Computed values

| Crystal | Space group | System | Functional | Remark | Result |
|---|---|---|---|---|---|
| HgNO3I | Pnma, orthorhombic | - | r2SCAN+rVV10 | - | E_exf per unit area 12.7 meV Å⁻²; E_exf 40 meV/atom; monolayer IP 6.85 eV |
| rock-salt MgO | - | Na_Mg-Al_Mg pair | HSE | - | pairing energy for Fermi energy at the valence band edge (energy released on pairing) 0.13 eV; pairing energy for Fermi energy at mid-gap (energy released on pairing) 0.41 eV; pairing energy for Fermi energy at the conduction band edge (energy released on pairing) 0.41 eV; pairing energy for neutral defects (energy released on pairing) 6.67 eV |
| C12H24INaO6 | R-3, rhombohedral | (11-20) facet, top layer a half layer of H6C2, then C, from the bulk band edges | HSE | - | electron affinity (EA) -0.96 eV |
| SnNi2Zr2 | P4/mbm, tetragonal | (110) facet, top layer a half layer of Sn, then Zr | r²SCAN | - | mean surface excess energy per unit area 1.84 J/m^2; mean direction-averaged surface stress (tensile positive) 1.5 N/m |
| LaTixGa1−xO3 (x = 0.625) | Pnma, orthorhombic | random mixed crystal | r2SCAN+U | - | ⟨dNN(Ti–O)⟩ 2.04 Å; ⟨dNN(Ga–O)⟩ 2.00 Å |
| chalcopyrite InAgSe2 | I-42d, tetragonal | (110) facet, top layer InAgSe2, then InAgSe2 | r2SCAN+rVV10 | - | outward displacement of the outermost In atoms relative to the slab centre -0.60 Å; outward displacement of the outermost Ag atoms relative to the slab centre -0.67 Å |
| Co2FeAl | Fm-3m | neutral Co vacancy, Co-rich | r²SCAN | - | formation energy without structural relaxation 2.16 eV; change in net magnetic moment -1.6 μB |
| monoclinic HfO2 | - | F_i-Lu_Hf pair | HSE | Lu_Hf–F_i(0) can rearrange into a lower defect; the host may rearrange around Lu_Hf–F_i(0); Lu_Hf–F_i can rearrange into a lower defect; the host may rearrange around F_i(0); F_i can rearrange into a lower defect | pairing energy for neutral defects (energy released on pairing) 0.84 eV |